## Ra2CaC6O6N6 (R-3)
r2SCAN meta-GGA results
EFG Vzz (Ra): 31.3 ×10²¹ V/m²
EFG asymmetry (Ra): 0.00
EFG Vzz (Ca): -2.17 ×10²¹ V/m²
EFG asymmetry (Ca): 0.00
size of the Ca NMR quadrupolar coupling CQ: 2.14 MHz
highest ν_NQR(Ca): 0.458 MHz